First-principles data

| Compound | Space group | Case | Functional | Result |
|---|---|---|---|---|
| Al₄Sb₃As | P-43m | bismuth substituting for aluminum, atomically ordered alloy | r2SCAN+rVV10 | Bader charge of the Bi atom in charge state +2 0.30 e; Bader charge of the Bi atom in charge state +1 0.36 e; Bader charge of the Bi atom in charge state 0 0.43 e |
| ZrSiO4 | I41/amd | Bi on Si's site | r2SCAN | Bader charge of the Bi atom in charge state +1 2.50 e; Bader charge of the Bi atom in charge state 0 2.13 e; Bader charge of the Bi atom in charge state -1 1.91 e |